DFT results

At the r²SCAN level, trigonal Ga3B3As4Sb2 (#156) shows an a-axis length of 3.808 Å, a c of 18.97 Å, a crystal density of 5.470 g/cm3 and a ⟨d_NN⟩ of 2.286 Å.